DFT results

Zr_Hf in a-Hf₄₁Si₁₁N₄₈, unweighted average over sites by PBEsol on r²SCAN geometries (remark: not checked against measurements; a learned potential made the glass) → substitution energy (against bulk Zr and bulk Hf) -0.07 eV
one molybdenum atom incorporated on the aluminum sublattice in the outermost plane of the aluminum-terminated (100) face of NiAl by rev-vdW-DF2 (remark: this method missed its lab check on pure metals; the clean slab may be magnetic) → substitution energy (Mo taken from solid Mo, Al returned to solid Al) 2.07 eV
Ag in place of one Ti atom 2.8 Å below the Si/Ti-terminated C54-TiSi2(131) surface, axes a < b < c by r²SCAN+rVV10 on rescaled rev-vdW-DF2 geometries (remark: the same calculation in rev-vdW-DF2 missed its lab check on pure metals) → substitution energy (Ag taken from solid Ag, Ti returned to solid Ti) 3.54 eV, segregation energy (from the like site 4.6 Å deep, negative if this site is favored) 0.26 eV
Al/Ru-terminated RuAl(110) with one Ru atom in the outermost plane replaced by H, H off-centre in the vacancy, vacancy formation energy included by r²SCAN+rVV10 on rescaled rev-vdW-DF2 geometries (remark: the same calculation in rev-vdW-DF2 missed its lab check on pure metals; the slab may have a lower magnetic state) → substitution energy (H taken from gaseous ½ H2, Ru returned to solid Ru) -0.18 eV, segregation energy (from the like site 4.2 Å deep, negative if this site is favored) -1.89 eV
Li_Ta in a-TaB₂, unweighted average over sites by PBEsol on r²SCAN geometries (remark: not checked against measurements; a learned potential made the glass) → substitution energy (against bulk Li and bulk Ta) 1.12 eV
single Zn_Ti substitution 4.2 Å below the (100) surface of TiN by rev-vdW-DF2 (remark: this method missed its lab check on pure metals) → substitution energy (Zn taken from solid Zn, Ti returned to solid Ti) 4.23 eV
P_Nb in a-Ni₆₀Nb₄₀, unweighted average over sites by RPBE on r²SCAN geometries (remark: not checked against measurements; a learned potential made the glass; only 2 sites gave a value) → substitution energy (against bulk P and bulk Nb) -0.37 eV
Zr_Mo defect 3.0 Å below the Mo(100) surface by rev-vdW-DF2 (remark: this method missed its lab check on pure metals) → substitution energy (Zr taken from solid Zr, Mo returned to solid Mo) -0.24 eV, segregation energy (from the like site 4.6 Å deep, negative if this site is favored) -0.39 eV
Mg_Ni in a-Ni₅₀Zr₅₀, unweighted average over sites by RPBE on r²SCAN geometries (remark: not checked against measurements; a learned potential made the glass; only 2 sites gave a value) → substitution energy (against bulk Mg and bulk Ni) 1.89 eV
Sc_Rh defect 1.2 Å below the Rh(110) surface by rev-vdW-DF2 (remark: this method missed its lab check on pure metals) → substitution energy (Sc taken from solid Sc, Rh returned to solid Rh) -2.49 eV
Ti_Zr in a-Ru₅₀Zr₅₀, unweighted average over sites by PBEsol on r²SCAN geometries (remark: not checked against measurements; a learned potential made the glass; only 1 site gave a value) → substitution energy (against bulk Ti and bulk Zr) 0.26 eV
single Pd-for-Si substitution 2.1 Å under the terminating Sc plane of ScSi(010), lattice parameters c < a < b by RPBE on rescaled rev-vdW-DF2 geometries (remark: the same calculation in rev-vdW-DF2 missed its lab check on pure metals) → substitution energy (Pd taken from solid Pd, Si returned to solid Si) 0.23 eV
Hf_Ta in a-Ni₅₀Ta₅₀, unweighted average over sites by RPBE on r²SCAN geometries (remark: not checked against measurements; a learned potential made the glass; only 2 sites gave a value) → substitution energy (against bulk Hf and bulk Ta) 0.03 eV
K_Ni in a-Ni₆₀Nb₄₀, unweighted average over sites by PBEsol on r²SCAN geometries (remark: not checked against measurements; a learned potential made the glass; only 2 sites gave a value) → substitution energy (against bulk K and bulk Ni) 5.69 eV
single H-for-Mo substitution 1.5 Å under the terminating Si plane of Mo₃Si(110), H off-centre in the vacancy, vacancy formation energy included by rev-vdW-DF2 (remark: this method missed its lab check on pure metals) → substitution energy (H taken from gaseous ½ H2, Mo returned to solid Mo) 1.88 eV, segregation energy (from the like site 4.1 Å deep, negative if this site is favored) -0.20 eV
Ga_Cu in a-Cu₅₀Zr₅₀, unweighted average over sites by DFT-r2SCAN (remark: not checked against measurements; a learned potential made the glass) → substitution energy (against bulk Ga and bulk Cu) -0.85 eV
Si-terminated PtSi(011) surface with one Si atom at 1.9 Å depth replaced by Pd, b < a < c setting by rev-vdW-DF2 (remark: this method missed its lab check on pure metals) → substitution energy (Pd taken from solid Pd, Si returned to solid Si) 1.15 eV, segregation energy (from the like site 5.1 Å deep, negative if this site is favored) 0.21 eV
TiSi(210) slab with one As atom substituted at the Ti site 5.1 Å below its Si/Ti-terminated surface, a > c > b by rev-vdW-DF2 (remark: this method missed its lab check on pure metals) → substitution energy (As taken from gaseous AsH3 minus 3/2 H2, Ti returned to solid Ti) 3.04 eV
Hf_Ta in a-Ta₅₀N₃₂O₁₈, unweighted average over sites by RPBE on r²SCAN geometries (remark: not checked against measurements; a learned potential made the glass) → substitution energy (against bulk Hf and bulk Ta) -0.61 eV
Ti₅Si₃(0001) slab with one Ge atom substituted at the Ti site 5.1 Å below its Si/Ti-terminated surface, Ge displaced from the lattice site after relaxation by RPBE on rescaled rev-vdW-DF2 geometries (remark: the same calculation in rev-vdW-DF2 missed its lab check on pure metals) → substitution energy (Ge taken from solid Ge, Ti returned to solid Ti) 2.41 eV
Pt in place of one Ru atom 2.3 Å below the Ru(10-11) surface by rev-vdW-DF2 (remark: this method missed its lab check on pure metals) → substitution energy (Pt taken from solid Pt, Ru returned to solid Ru) 0.29 eV, segregation energy (from the like site 4.4 Å deep, negative if this site is favored) 0.31 eV
substitutional Al on the Ta site 3.7 Å below the N-terminated ε-TaN(101̄1) surface by r²SCAN+rVV10 on rescaled rev-vdW-DF2 geometries (remark: the same calculation in rev-vdW-DF2 missed its lab check on pure metals) → substitution energy (Al taken from solid Al, Ta returned to solid Ta) 1.94 eV
single Zr-for-Co substitution 3.8 Å under the mixed Co–Si termination of CoSi₂(110), Zr displaced from the lattice site after relaxation by r²SCAN+rVV10 on rescaled rev-vdW-DF2 geometries (remark: the same calculation in rev-vdW-DF2 missed its lab check on pure metals) → substitution energy (Zr taken from solid Zr, Co returned to ferromagnetic solid Co) 2.05 eV
Zr substituting for one Ni atom 5.2 Å beneath the (100) surface of ferromagnetic Ni by BEEF-vdW on rescaled rev-vdW-DF2 geometries (remark: the same calculation in rev-vdW-DF2 missed its lab check on pure metals) → substitution energy (Zr taken from solid Zr, Ni returned to ferromagnetic solid Ni) -0.93 eV